monoclinic CdN6 (space group C2, #5), ε_[100] = +2.4%, uniaxial | DFT (r2SCAN) | computed bandgap 2.7 eV
HfWS2Se2 (space group C2/m) | r2SCAN+rVV10 | computed bandgap 0.0 eV